MgCo2Mn2O8 (#44), element: Co by PBEsol+U+V → average U value from linear response theory 8.61 eV, average metal–ligand intersite Hubbard V from linear response 1.18 eV, PBEsol+U+V d-orbital weight at the VBM 9 %